Calculated properties

- Pd12Ag6Se (R-3): r2SCAN electrons per atom (filled shells, Pd 4d) 9.4, band centre from the Fermi level (filled shells, Pd 4d) -2.14 eV, electrons per atom (filled shells, Ag 4d) 9.8, band centre from the Fermi level (filled shells, Ag 4d) -4.24 eV, electrons per atom (filled shells, Se 4p) 4.1, band centre from the Fermi level (filled shells, Se 4p) -5.18 eV